Computed values

Sb4AlNAs4 (I-4) (-0.5% uniaxial strain along [110]) was studied in HSE, where its energy relative to the unstrained cell equals 0.077 meV/atom and its uniaxial stress, positive in tension equals -0.201 GPa.